DFT results

[r2SCAN] melt-quenched amorphous AlN, substitutional tantalum on the aluminum site (TaAl), site-averaged, EF at the VBM, referenced to bcc Ta and fcc Al (remark: the same calculation in HSE06 failed its lab check in oxides; a learned potential made the glass): formation energy (charge +2) = -0.58 eV, formation energy (charge +1) = 0.94 eV, formation energy (charge 0) = 2.89 eV, formation energy (charge -1) = 5.52 eV